DFT results

TiN, +1.2% shear strain between [001] and [110] / PET-OMAD-S (machine-learned potential) / strain energy 0.562 meV/atom / shear stress 1.599 GPa
ZnO, +1.5% shear strain between [1-100] and [11-20] / PET-OMat-S (machine-learned potential) / strain energy 0.371 meV/atom / shear stress 0.634 GPa
Cu2ZnGeTe4 (space group I-42m), -0.75% uniaxial strain along [100] / PET-MAD-S 1.6 (machine-learned potential) / strain energy 0.198 meV/atom / uniaxial stress (tension positive) -0.304 GPa
cubic diamond (C), -1.5% uniaxial strain along [110], other dimensions held / AIREBO (force field) / strain energy 5.608 meV/atom / uniaxial stress (tension positive) -21.61 GPa
thortveitite-type In2Ge2O7 (space group C2/m), +1.2% shear strain between [100] and [010] / SCAN+rVV10 / strain energy 0.100 meV/atom / shear stress 0.496 GPa
Tl3VO4 (space group Imm2), +0.75% uniaxial strain along [100] / r2SCAN / strain energy 0.174 meV/atom / uniaxial stress (tension positive) 0.382 GPa
ilmenite-type ZnSnO3 (space group R-3), -3% biaxial strain in the (0001) plane / SevenNet-l3i5 (machine-learned potential) / strain energy 22.34 meV/atom / mean in-plane stress (negative in compression) -10.24 GPa
As2Se3 (space group C2/m), -1.5% uniaxial strain along [100] / PET-OMat-S+D3(BJ) (machine-learned potential) / strain energy 0.703 meV/atom / uniaxial stress (tension positive) -0.689 GPa
theta-Al2O3, -1% biaxial strain in the (001) plane / PET-MAD-S 1.6 (machine-learned potential) / strain energy 2.402 meV/atom / mean in-plane stress (negative in compression) -4.210 GPa
BaMn2Sn2 (space group I4/mmm), +0.75% shear strain between [100] and [001] / PBEsol (remark: doubtful: a reported test of magnetic order or of stability may not show what is said of it) / strain energy -0.342 meV/atom / shear stress -0.321 GPa
Sc2GaN3 (space group P-3m1), +1% biaxial strain in the (0001) plane, other dimensions held / PBEsol / strain energy 3.292 meV/atom / mean in-plane stress (negative in compression) 5.323 GPa
BaZnO2 (space group P3121), -2.4% uniaxial strain along [0001] / rigid-ion Morse (force field) / strain energy 1.789 meV/atom / uniaxial stress (tension positive) -1.379 GPa
Ag2ZnSiS4 (space group I-4), +0.8% uniaxial strain along [110] / r2SCAN+D3(BJ)-ATM / strain energy 0.250 meV/atom / uniaxial stress (tension positive) 0.488 GPa
VPd7 (space group I4/mmm), +1% uniaxial strain along [110] / MEAM (force field) / strain energy 0.699 meV/atom / uniaxial stress (tension positive) 1.493 GPa
ordered Sc0.5Al0.5N (space group P-4m2), +2% biaxial strain in the (001) plane / WC / strain energy 4.649 meV/atom / mean in-plane stress (negative in compression) 2.833 GPa
tetragonal zircon BiVO4, +4.5% uniaxial strain along [001], other dimensions held / PBEsol / strain energy 21.47 meV/atom / uniaxial stress (tension positive) 10.33 GPa
Al2NP (space group R3m), -3% biaxial strain in the (0001) plane / PET-OMat-S (machine-learned potential) / strain energy 17.73 meV/atom / mean in-plane stress (negative in compression) -6.811 GPa
CaSnO3 (space group R-3), +2% biaxial strain in the (0001) plane / rigid-ion Morse (force field) / strain energy 8.955 meV/atom / mean in-plane stress (negative in compression) 5.293 GPa
C54 TiSi2 (space group Fddd), -1.2% uniaxial strain along [001] / PET-OMat-S (machine-learned potential) / strain energy 2.151 meV/atom / uniaxial stress (tension positive) -4.252 GPa
scheelite-type ScVO4 (space group I41/a), -1.5% biaxial strain in the (001) plane / PBEsol / strain energy 5.162 meV/atom / mean in-plane stress (negative in compression) -5.474 GPa
TaP (space group I41md), -2.4% uniaxial strain along [110], other dimensions held / PET-MAD-S 1.6+D3(BJ) (machine-learned potential) / strain energy 11.57 meV/atom / uniaxial stress (tension positive) -10.59 GPa
beta-HfMo2O8 (space group C2/c), -2% biaxial strain in the (001) plane / r2SCAN+rVV10 / strain energy 7.484 meV/atom / mean in-plane stress (negative in compression) -4.877 GPa
MoCo (space group P4/mmm), +2% biaxial strain in the (001) plane / PET-OMat-S (machine-learned potential) / strain energy 12.81 meV/atom / mean in-plane stress (negative in compression) 7.655 GPa
CdTe, +1.6% uniaxial strain along [110] / MACE-MPA-0 (machine-learned potential) / strain energy 0.942 meV/atom / uniaxial stress (tension positive) 0.512 GPa